Compound, Case, Functional, Remark, Arrhenius activation energy of the reaction from the adsorbed state (250 °C) [eV], Log10 of the rate constant of the reaction from the adsorbed state in s⁻¹ (250 °C), Log10 of the reaction probability per collision (250 °C)
amorphous HfO2 with 6.7 OH/nm², "reaction O-H* + HfCpCl3 → O-Hf(C5H5)Cl2* + HCl (HfCpCl3 = trichloro(cyclopentadienyl)hafnium) at a full inhibitor layer of butanethiol (bound by BuSH + OH* → C4H9S* + H2O; 3.3 per nm²), 1.19 nm² supercell, gas pressure 10 Pa", transition-state theory on rev-vdW-DF2//r²SCAN+rVV10, "not checked against measurements; from a constrained structure, not a true saddle; one patch of a glass that a learned potential made; with estimated vibrations", 1.05, 2.1, -5.6